Q: What does vdW-DF3-opt1 give for a slab model of the (010) surface of Ca2PtP (calcium platinum phosphide) (about 9 Å thick (on the ordered crystal's own axes), with Sr for the outermost Ca)?
A: The near-Fermi-level density of states (DOS, window half-width ≈ 0.2 eV) is 0.458 states/eV per atom.

Q: What does DFT-r2SCAN give for Si4As3NO2 in P1?
A: The formation energy from the elements is -0.93 eV atom⁻¹.

Q: What does OFR2 give for Al3SbAs2 in Cmcm?
A: The near-Fermi-level density of states (DOS, window half-width ≈ 0.4 eV) is 0.295 states/eV per atom and the energy of mixing ΔE_mix (reference states: AlAs and AlSb, both in space group P63/mmc) is 17.90 meV/atom.

Task: estimate the DFT (LDA) result for the Nb-Mn-Fe compound Nb8Mn3Fe5 in Pm-3m.
Answer: magnetic moment 0.28 μ_B/atom

Q: What does MACE-MPA-0 (machine-learned potential) give for the Sc-Ru-Fe compound Sc4Ru3Fe in I4/mmm (remark: without LO-TO splitting)?
A: The ω_max(Γ) is 255 cm^-1.

Task: estimate the DFT-PBEsol result for Bi substituting for Sb in Y2Sb in I4/mmm (1 in 10).
Answer: substitutional energy 0.59 eV

Q: What does r2SCAN+SOC give for the V-W-Mo-Pd compound VWMoPd in I4mm (remark: doubtful: it includes the strain energy of another functional's geometry)?
A: The formation energy from the elements is -0.03 eV atom⁻¹.

Task: estimate the DFT-HSE06 result for a two-dimensional structure of BaPb2C2O6F2 in R-3m (3 layers).
Answer: E_vac − E_CBM 1.00 eV